Q: What does hybrid DFT (HSE06) give for KTlGeSeS2 [P-1]?
A: The calculated band gap Eg is 2.4 eV.

Q: What does DFT (r2SCAN) give for Rb2PbF4 [#55]?
A: The average Bader volume of Rb is 25.6 Å³, the average Bader volume of Pb is 23.0 Å³ and the average Bader volume of F is 17.7 Å³.